Formula & System & Theory & Remark & Result \\
\hline
reaction AlCpI2* → AlI2* + (Cp)* on Al/Co-terminated CoAl(110) & - & optB88-vdW//rev-vdW-DF2 & this method puts whole depositions too far uphill; a bond is so stretched that an adsorbate may be little more than its pieces; close to its periodic image, so may depend on the cell's size & reaction energy with each species adsorbed separately 0.35 eV \\
β-Si3N4(0001) with surface group densities of 6.0 nm⁻² for NH2 and 6.0 nm⁻² for NH & etch step (*N)2(*NH)SiBr + H2O(g) → (*N)2SiBr(OH)···*NH2 (H2O adding across the Si-N back bond (to *NH)), simulation cell of 1.50 nm² & HSE06-D3(BJ)//r2SCAN+rVV10 with a CCSD(T) cluster correction & not checked against measurements; other bonds change too; the product isn't quite the equation's & reaction energy ΔEr (product relative to isolated reactants) -1.02 eV \\